[MACE-MPA-0 (machine-learned potential)] La₄AlIn₃O₄ in I4mm: enthalpy of formation = -2.2 eV/atom
[DFT-HSE06] ordered ZnS₀.₁₂₅Se₀.₈₇₅ in P3m1, neutral Se vacancy (V_{Se}) (site 1 of 7), 48-atom cell: calculated largest spacing between adjacent energy levels near the Fermi level = 2.386 eV, calculated energy of the lowest unoccupied state relative to the highest occupied state = 2.386 eV
[HISS] Ca₃Ag₂Ge₄ in C2/m, Ga atom occupying a Ge lattice site (Ga_{Ge}) (3-fold site), 1 in 12: electronic density of states near the Fermi level (within about 0.4 eV) = 0.294 states/eV per atom
[DFT-PBEsol] InGa₆P₅As₂ in R3m, neutral P vacancy (V_{P}) (site 5 of 5), 42-atom cell (remark: doubtful): total spin moment per cell = 0.394 μ_B, highest spin moment of any atom = 0.037 μ_B
[DFT-PBEsol] PbSnO3 in C2/m, (110) surface, 12.7 Å film: electron affinity = 3.5 eV
[DFT-PBEsol] MoCuAl₁₀ in P1̄, neutral Mo on the Al site (Mo_{Al}) (next to 9 Al and 3 Mo), 36-atom cell, from the pure elements: E_f = 0.1 eV
[DFT-PBEsol] In₃Ga₂AlSb₆ in P4̄m2, Cd atom occupying a Ga lattice site (Cd_{Ga}), 1 in 4: substitution energy = 0.5 eV
[DFT-PBEsol] TaTe₂Br₂(1 1 0) slab in C2/m, 11.1 Å film: WF = 5.0 eV
[DFT-HSE06] In₂GaAl₅N₈ in Cm, neutral N vacancy (V_{N}) (site 3 of 8), 32-atom cell (remark: doubtful): calculated largest spacing between adjacent energy levels near the Fermi level = 2.823 eV, total spin moment per cell = 0.500 μ_B, highest spin moment of any atom = 0.052 μ_B
[HISS] Ga₃Al₂P₃Sb₂(1 0 0) slab in Imm2, 6.1 Å film: calculated band gap Eg = 1.1 eV
[r2SCAN+SOC] V₈GaC₄ in P1̄: electronic density of states near the Fermi level (within about 0.4 eV) = 0.644 states/eV per atom
[DFT-PBEsol] Ti₃N in R3̄c (remark: without LO-TO splitting): ω_max(Γ) = 598 cm-1
[HISS] HgP2 in Pna21, (100) surface, 4.9 Å film: electron affinity = 3.3 eV
[DFT-HSE06] scandium(III) selenide (Sc₂Se₃) in P2₁/m, (0 1 0) surface, 5.7 Å film: calculated band gap Eg = 2.1 eV; vs lab value: bulk Sc2Se3 (Fddd): band gap 2.13 eV
[DFT-HSE06] YCuSnS3 in Ama2, Zn substituting for Cu, 1 in 6: calculated largest spacing between adjacent energy levels near the Fermi level = 2.087 eV, calculated energy of the lowest unoccupied state relative to the highest occupied state = 0.000 eV
[DFT-HSE06] MnGeCl₄ in C2/m, freestanding sheet, 1 layer: electron affinity = 3.3 eV